Computed values

## LuNiZn<sub>4</sub> [P-6m2]
SCAN results
density of states within about 0.2 eV of the Fermi level: 0.462 states/eV per atom

## hafnon (HfSiO<sub>4</sub>)
mBJ results
calculated band gap: 7.14 eV
observed: HfSiO4 (amorphous): band gap 6.0 eV